DFT results

The reaction O-H* + SiHCl3 → O-SiCl3* + H2 (first ligand exchange) on amorphous SiO2 with 4.1 OH per nm² (1.45 nm² cell) was studied in r2SCAN+rVV10 (remark: this method missed its lab check on barriers; one patch of a glass that a learned potential made), where its activation energy E_a measured from the adsorbed state equals 1.23 eV, its transition-state energy relative to the separated reactants equals 0.59 eV, its reverse activation energy relative to the adsorbed products equals 1.80 eV and its overall barrier for reaction and desorption, taken as the largest uphill energy difference from any earlier to any later state equals 1.23 eV.
inward H diffusion at stepped Mo(321) (1.8 H atoms/nm², from its most stable site on the surface to that up to 2.15 Å deep) was studied in rev-vdW-DF2, where its overall activation barrier E_a (not ZPE-corrected) equals 1.44 eV, its ZPE-corrected barrier minus uncorrected barrier equals 0.02 eV and its preexponential factor A at 300 °C equals 6.8e+12 s⁻¹.
Within r2SCAN+rVV10, the reaction C4H12NSi* + H2 → C4H13NSi + H* at a full inhibitor layer of bis(dimethylamino)dimethylsilane (bound by SiMe2(NMe2)2 → SiC4H12N* + C2H6N*; 1.3 per nm²) on bare W(110) (1.48 nm² cell) (remark: this method missed its lab check on layers' densities and losses; the products lie above the transition state; the saddle covers only an earlier part of the step; the saddle may be that of another motion) is found to have an activation barrier relative to the adsorbed state of 0.18 eV and a transition-state energy relative to the separated reactants of 0.13 eV.
Within r2SCAN meta-GGA, a-In-Zn-O (In:Zn = 1:2) containing an O_i defect (mean over sites) (remark: a learned potential made the glass; not checked against measurements, and a related check on crystals missed) is found to have a transition level ε(0/2-) measured from the VBM of 0.44 eV.
Within RPBE, B2H6 adsorbed on Ru(0001)-(2×2)-O with 0.25 ML O in hcp hollows (coverage 0.99 per nm², reacted: split into B2H5 (on Ru) and H (on Ru), 2 B-H bonds opened) (remark: not checked against measurements; other products may be lower) is found to have a reactive adsorption energy relative to the gas-phase molecule (negative = exothermic) of -0.72 eV.
Within PBE0-D3(BJ), the gas-phase reaction Ag(hfac)(PF3) → Ag(hfac) + PF3 (hfac: hexafluoroacetylacetonato) (remark: not checked against measurements) is found to have a bond dissociation enthalpy (BDE) at 298 K of 106.6 kJ mol⁻¹ and a ΔS of reaction at T = 298 K and p = 1 bar of 156 J/(mol K).
Within r2SCAN+rVV10//PBE0-D3(BJ), the gas-phase reaction Al(N(CH3)2)(CH3)2 → AlH(CH3)2 + CH3NCH2 (remark: the same calculation in ωB97M-V missed its lab check on main-group barriers; the saddle lies below the separated products) is found to have a ΔH‡ at 298 K for one step of 146.1 kJ mol⁻¹.
Within r2SCAN+rVV10//rev-vdW-DF2, dissociation of adsorbed SiCl3I into adsorbed SiCl2I and an adsorbed Cl atom on Si-terminated PtSi(011) (axes b < a < c) (remark: not checked against measurements) is found to have a reaction energy for separately adsorbed reactants and products of -1.78 eV.
a freestanding (112)-oriented tetragonal HfO2 (P42/nmc) thin film with a thickness of 5 cation layers (indexed on a 3.6 × 3.6 × 5.2 Å cell, bare, held to its symmetry) was studied in r2SCAN+rVV10 (remark: not checked against measurements; keeps its phase only while its symmetry is held), where its mean QTAIM charge of the cations in cation plane 1 from the surface (top and bottom averaged) equals 2.60 e, its mean QTAIM charge of the cations in cation plane 2 from the surface (top and bottom averaged) equals 2.66 e and its mean QTAIM charge of the cations in cation plane 3 from the surface (top and bottom averaged) equals 2.69 e.
Within ωB97M-V//PBE0-D3(BJ), the gas-phase reaction [B(OtBu)3]2 → 2 B(OtBu)3 (remark: not checked against measurements; the dimer is a loose pair) is found to have a ΔH_diss(298 K) of 30.1 kJ mol⁻¹, a ΔG_r at 298 K and 1 bar of -27 kJ mol⁻¹, a ΔG_r at 500 K and 1 bar of -70 kJ mol⁻¹ and a ΔG_r at 700 K and 1 bar of -114 kJ mol⁻¹.
the gas-phase protolysis Ru(C2H5)Cp(CO)2 + N2H4 → Ru(NH2NH)Cp(CO)2 + C2H6 was studied in r2SCAN-D4//ωB97X-D3(BJ) (remark: the same calculation in ωB97M-V missed its lab check on transition metals' reaction enthalpies), where its ΔH of reaction at 298 K equals -8.9 kJ mol⁻¹.
N in an interstitial position (N_i) in monoclinic hafnium zirconate [#7] (an ordered alloy, in its lowest form at each charge) was studied in r2SCAN meta-GGA (remark: not checked against measurements), where its Ω_rel at q = 0 equals 7.3 Å3.